| crystal | space group | system | method | electron affinity (EA) [eV] |
|---|---|---|---|---|
| orthorhombic C1 Cs1 N1 Se1 | Pnma, orthorhombic | (100) surface, terminated by Se over CsC, from the bulk band edges | r2SCAN+rVV10 | 1.34 |